First-principles data

RPBE at r²SCAN's lattice run on c-boron nitride, C–H complex (C_N–Hᵢ), Cs geometry, charge q = 0 finished: d(H–C) at the defect = 1.082 angstrom